First-principles data

GaAlO3 [No. 8] ((010)-plane biaxial strain: -1%) was studied in DFT (PBE), where its hole effective mass (harmonic mean over directions) equals 3.958 m0, its E(ε) − E(0) equals 2.652 meV/atom and its average of the two in-plane principal stresses (tension taken as positive) equals -3.845 GPa.

When unstrained Mo3InTe3 (P63/m) is measured, the band gap is 0 eV (a metal, no gap). Mo3InTe3 [No. 176] (uniaxial strain ε = +1% along [11-20]) was studied in DFT (PBE), where its computed bandgap equals 0.00 eV.

BiPF10 [No. 2] was studied in r²SCAN+D3(BJ) (remark: doubtful: it includes the strain energy of another functional's geometry), where its E_f equals -2.28 eV atom⁻¹.

Within DFT-LDA, GaB5N4P2 [Cm] is found to have an average electron effective mass of 0.88 m0.

In experiments on GaSe (P63/mmc), a = 3.749, c = 15.907 Å and the density is 5.03 g/cm³ (hexagonal). β-gallium(II) selenide was studied in PBE+D3(BJ), where its unit-cell parameter a equals 3.777 Å, its c-axis length equals 15.97 Å, its calculated density equals 5.007 g/cm3 and its average nearest-neighbour interatomic distance equals 2.467 Å.

Within DFT (PBE), ordered Sc0.5Ga0.5N [No. 166] is found to have an E_f of -0.91 eV atom⁻¹.

GeSi4 [C2/m] (+2% uniaxial strain along [010]) was studied in DFT (PBE), where its longest center-to-vertex distance in the Si coordination polyhedron equals 2.427 Å and its average lateral strain equals -0.398 %.

Within DFT (PBE), Ti2NbRu4Al [No. 166] ((11-20)-plane biaxial strain: +0.8%) is found to have a c-axis length of 21.61 Å, a calculated density of 8.661 g/cm3, an average nearest-neighbour interatomic distance of 2.646 Å, a minimum first-shell distance around Nb of 2.665 Å, a longest center-to-vertex distance in the Nb coordination polyhedron of 2.689 Å and a (11-20) out-of-plane strain of -0.659 %.